DFT results

| crystal | system | theory | remark | result |
|---|---|---|---|---|
| hexafluoroacetylacetone (enol) adsorbed on TiN(111), with a full layer of NH in the places of the next N | coverage 1.08 per nm², intact | vdW-DF2 | an idealized termination; a bond of the surface opens | d_min(O_ads-Ti_surf) 1.93 angstrom |
| MeOH adsorbed on bare C54-TiSi2(001) | coverage 0.64 per nm², intact | r2SCAN+rVV10 | the thin slab distorts; the surface is metastable, as it has a lower form | d_min(O_ads-Ti_surf) 2.16 angstrom; largest change in d(C–O) from the free to the adsorbed molecule 0.022 angstrom; largest change in d(O–H) from the free to the adsorbed molecule 0.009 angstrom; largest change in d(C–H) from the free to the adsorbed molecule -0.005 angstrom |
| Ti(0001) with adsorbed H₂O₂ and no other surface species or termination layer | coverage 0.84 per nm², reacted: split into 2 × OH (on Ti), 1 O-O bond opened | RPBE | the slab's magnetism is unchecked | d_min(O_ads-Ti_surf) 2.11 angstrom |
| MeOH adsorbed on bare rutile TiO2(110) | coverage 0.87 per nm², intact | r2SCAN+rVV10 | - | d_min(O_ads-Ti_surf) 2.15 angstrom; shortest H-bond donated by the adsorbate (O–H···O, H···acceptor distance) 1.82 angstrom; largest change in d(O–H) from the free to the adsorbed molecule 0.028 angstrom; largest change in d(C–O) from the free to the adsorbed molecule 0.017 angstrom; largest change in d(C–H) from the free to the adsorbed molecule -0.006 angstrom |